Computed values

Crystal; System; Method; Remark; Result
amorphous oxide with a metal composition of In:Ga:Zn = 1:3:2; "Ga atom (neighbours O at 1.85, 1.86, 1.86 and 1.91 Å; nearest metal In at 3.12 Å; 4.57 Å from the defect) at an O vacancy (charge +1; the missing O was bonded to 2 In and 2 Zn; nearest metals In at 2.0 Å, Zn at 2.1 Å, Zn at 2.3 Å, In at 2.8 Å and Zn at 3.2 Å)"; DFT-r2SCAN; "a learned potential made the glass; this form is never the stable one in HSE06"; "integrated s spin density within the atom's PAW sphere 0.007 electrons; α minus β p-electron population in the atom's PAW sphere 0.007 electrons; nd↑ − nd↓ in the atom's PAW sphere 0.001 electrons"
a-InGaZnO4 (cooling rate 270 K/ps); "Ga atom (bonded to 4 O; 3.54 Å from the defect) at an O vacancy holding one H (charge -1; as H on metal; the missing O was bonded to 2 In and 1 Ga; nearest metals Ga at 1.6 Å, In at 2.1 Å, In at 2.7 Å, Ga at 3.5 Å and Ga at 3.6 Å)"; LAK on r2SCAN geometries; "such values missed their lab check; a learned potential made the glass; it may ionize in a larger cell; metals trap two of the electrons, and in HSE06 such forms are almost never as stable as charge +1; the sign means little, as η is near 1"; ⁷¹Ga quadrupolar coupling constant C_Q 15.3 MHz
the gas-phase dissociative ionization e⁻ + SnCl(OH)2 → SnCl(OH)⁺ + OH + 2 e⁻; -; CCSD(T)//ωB97X-D3(BJ); not checked against measurements; thermochemical threshold at 0 K 11.61 eV
Ga_Al at the 180° (11-20) domain wall in wurtzite AlN; armchair IDB with a defect of charge 0 per 107 Å² of wall, coherent flat-wall migration; PBEsol on r2SCAN+rVV10 geometries; not checked against measurements; "energy barrier for the domain wall to step through the defect in the easier direction 1.877 eV; energy barrier for the domain wall to step through the defect in the harder direction 1.877 eV; largest overall uphill energy for the domain wall to get past the defect, easier of the two directions 1.979 eV; largest overall uphill energy for the domain wall to get past the defect, harder of the two directions 1.979 eV; domain-wall motion barrier without the defect, for the same wall area 1.873 eV"
aqueous cleavage of the Si-N bond of Si(NH2)2-NH in the ring Si(NH2)2NH(SiH2NH)2 (a cluster model of silicon nitride) by water; associative mechanism, in pure water, 3 extra water molecules treated explicitly; ωB97M-V/C-PCM//B3LYP-D4; "this method missed its lab check; the change with temperature is unreliable; ωB97M-V's Si-N barriers are far below those from measured etch rates"; "log₁₀(k_TST/s⁻¹) per bond (pure H₂O, 80 °C) -0.7; log₁₀(k_TST/s⁻¹) per bond (pure H₂O, 160 °C) 0.2"
N2O on hydroxylated m-HfO2(-111) (2.3 terminal OH, 2.3 bridging OH, 2.3 H2O per nm²); non-dissociative adsorption, θ = 0.76 nm⁻²; RPBE-D3//r2SCAN+rVV10; not checked against measurements; adsorbate binding energy Eb (more negative = stronger binding) -0.28 eV
Si-terminated C49-TiSi2(021) (lattice parameters a < c < b) covered with atomic titanium; slab area 1.36 × 10⁻¹⁴ cm² per cell; rev-vdW-DF2; "not checked against measurements; the surface itself rearranges"; average formation energy per adsorbate with respect to solid Ti, 5.2 adsorbates/nm² -0.19 eV
gaseous C(OH); name: hydroxocarbon; r2SCAN-D4//ωB97X-D3(BJ); not checked against measurements; "IP_vert 8.83 eV; first adiabatic ionization energy 8.24 eV"